{"compound": "Bi2ClO4Tm", "space_group": "No. 123", "method": "PBEsol", "formation energy [eV/atom]": -1.97}
{"compound": "Be4GeOs", "space_group": "No. 216", "method": "RPA@r²SCAN", "formation energy [eV/atom]": -0.17}
{"compound": "HRhS2", "space_group": "No. 31", "method": "PET-MAD-S 1.6+D3(BJ) (machine-learned potential)", "formation energy [eV/atom]": -0.51}
{"compound": "Ga2MnPdRh2Ti2", "space_group": "No. 115", "method": "PET-OMat-S (machine-learned potential)", "formation energy [eV/atom]": -0.70}
{"compound": "ZrVFe2Ir2Ga2", "space_group": "P-4m2", "method": "PBEsol", "formation energy [eV/atom]": -0.46}
{"compound": "Ge3Ir2", "space_group": "No. 15", "method": "r2SCAN", "formation energy [eV/atom]": -0.30}
{"compound": "HfTi3N2", "space_group": "P4mm", "method": "RPA@r²SCAN", "formation energy [eV/atom]": -1.23}
{"compound": "HfSe", "space_group": "No. 194", "method": "RPA@PBEsol", "remark": "doubtful: it includes the strain energy of another functional's geometry", "formation energy [eV/atom]": -1.16}
{"compound": "Ca2LaPt2PdSn3", "space_group": "Amm2", "method": "PET-OMat-S (machine-learned potential)", "formation energy [eV/atom]": -0.93}
{"compound": "Ti4RuAl5", "space_group": "P4/mmm", "method": "PBEsol", "formation energy [eV/atom]": -0.44}
{"compound": "Au8GaZn2", "space_group": "No. 12", "method": "HSE06", "formation energy [eV/atom]": -0.15}
{"compound": "FeCo2Ni", "space_group": "I4/mmm", "method": "r2SCAN", "formation energy [eV/atom]": -0.03}